[PBEsol] H-terminated Si(110) (apart from the reaction site), band of the bend of SiH bonded to three Si (8 modes per cell) beside the reacting site before the step GaCl3(g) → GaCl2* + Cl* (at two bonded surface atoms (bare Si and bare Si)), A_cell = 1.3 nm² (remark: not checked against measurements): infrared intensity I⊥ (per cell, field perpendicular to the surface plane) = 3.2 km/mol
[r2SCAN ΔSCF on HSE06 geometries] SiO2/Si(001) stack (structure 4), Si atom (bonded to 1 F at 1.57 Å and 3 O at 1.61 to 1.62 Å; bonded to the added F; 3.4 Å into the amorphous SiO2 from the interface) at a Si dangling bond (backed by three O) with added F (charge 0; 2.6 Å into the amorphous SiO2 from the interface) in a stack (remark: atoms' shifts narrowly missed their lab check; one small model of the interface; the frozen core made Si's shifts 12% too large in test molecules): defect-induced shift in the Si 2p binding energy of the same atom = 0.95 eV
[r2SCAN+rVV10] SiO2 (amorphous, OH surface density 4.1/nm²), etch step (*O)Si(OH)3 + H2O(g) + H2O(g) → *OH + H2O(g) + Si(OH)4(g) (H2O breaking the last Si-O back bond, with a second H2O as the proton's relay; once the site has reacted with 2 H2O), reacting Si initially has O nearest neighbors at 1.62, 1.63, 1.63 and 1.63 Å and loses its bond to the one at 1.63 Å, 1.45 nm² cell (remark: one patch of a glass that a learned potential made; one site of one small amorphous model; the surface is metastable, as it has a lower form): O–H distance of the newly created bond at the product geometry = 0.97 angstrom
[optB86b-vdW on r2SCAN geometries] ditantalum carbide (Ta2C) (P-3m1, trigonal), vacancy-mediated hafnium diffusion, on the Ta sublattice, in a pair with one Ta vacancy (remark: the same calculation in r2SCAN missed its lab check): activation energy for diffusion with a frozen-in vacancy concentration = 3.08 eV
[r2SCAN on HSE06 geometries] diamond (carbon), As_{C}-Mg_{C} pair, charge 0, spin 1/2, about C3v symmetry, nucleus: C with 3 C at 1.52 to 1.53 Å and 1 As at 1.83 Å, 1.83 Å from the atom with the most spin, mean of 3 alike: spin density integrated over the atom's Voronoi cell = 0.022 electrons
[r2SCAN] Fe at the [1-10] Σ19 (116) symmetric tilt grain boundary in bcc Mo, solute on the Mo site 1.9 Å away from the interface plane, boundary area of 0.61 nm² per solute atom (remark: this method missed its lab check): segregation energy ΔE_seg from a bulk Mo substitutional site (negative if bound) = -0.37 eV
[r2SCAN on HSE06 geometries] hafnium zirconate (HfZrO4) (Pc, monoclinic), Y_{Zr}, polar orthorhombic phase, Hf and Zr in alternate (001) planes, charge +1, spin 1, about C1 symmetry, nucleus: O with 2 Hf at 2.06 to 2.34 Å, 1 Zr at 2.18 Å and 1 O at 2.34 Å, 2.93 Å from the atom with the most spin (remark: a lower, rearranged state exists; in a test radical the isotropic part was over 25% off the all-electron value): a_iso(¹⁷O) = -28.5 MHz, ¹⁷O anisotropic HFCC A_aniso (A∥ = A_iso + 2A_aniso) = -25.5 MHz
[rev-vdW-DF2] clean Rh(111), band of the Mo-Cl stretch of Cl bonded to Mo (one mode per cell) at the reacting site before the step MoO2Cl* → MoO2* + Cl* (earlier: MoO2Cl2 dissociates at its bond to Cl), A_cell = 1.0 nm² (remark: such values missed their lab check in r2SCAN+rVV10): harmonic frequency = 403 1/cm
[r2SCAN] a-InGaZnO4 at a low density of 5.53 g/cm³, O atom (neighbours Zn at 1.89 Å (which has 4 O), In at 2.08 Å (6 O), In at 2.10 Å (5 O); 2.71 Å from the defect) at an O vacancy with one H 2.1 Å away (charge 0; as H on metal; the missing O was bonded to 2 In and 1 Zn; the metals nearest to the vacant site are In at 2.1 Å, In at 2.1 Å, Zn at 2.4 Å, Zn at 3.6 Å and Zn at 3.6 Å) (remark: not checked against measurements; a learned potential made the glass; the structure isn't a minimum in HSE06; it may ionize in a larger cell; this form is never the stable one in HSE06): one-third of the trace of the ¹⁷O hyperfine tensor = -37.1 MHz, principal value of A(¹⁷O) with the smallest magnitude = -29.9 MHz, oxygen-17 principal hyperfine parameter A of intermediate magnitude = -30.4 MHz, ¹⁷O hyperfine coupling Azz (largest-magnitude principal value) = -51.0 MHz
[harmonic transition-state theory on RPBE//rev-vdW-DF2] the reaction Nb(CH3)3Cl2* → Nb(CH2)(CH3)2Cl2* + H* on Si-terminated NbSi2(10-12) precovered with 7.8 Cl per nm², 1.53 nm² cell (remark: the surface itself rearranges; an adsorbed state may be short-lived; the layer has a lower arrangement that the search missed; the layer rearranges into a higher form than its reference, and a lower one may exist; may be too fast, as any rise to the separated fragments isn't counted; the reactant is unbound in this method, so this means little): 200 °C forward rate constant, log10(k/s⁻¹) = -36.3, 300 °C forward rate constant, log10(k/s⁻¹) = -28.7, 400 °C forward rate constant, log10(k/s⁻¹) = -23.3
[DD-PBE0 on HSE06 geometries] 4H-carborundum, Sc_{Si}-Ti_{Si} pair, 4H polytype, charge 0, spin 1/2, on the quasi-cubic site of Si and the quasi-cubic site of Si, about C1 symmetry, nucleus: Si with 4 C at 1.86 to 1.88 Å, 1.86 Å from the atom with the most spin, mean of 2 alike: spin density integrated over the atom's Voronoi cell = 0.004 electrons
[r2SCAN+rVV10] aluminium antimonide (AlSb), Li_{Al}: r_min(Li–Sb), charge state q = -1 = 2.59 angstrom, Δr(Li) from the lattice site, q = -1 = 0.10 angstrom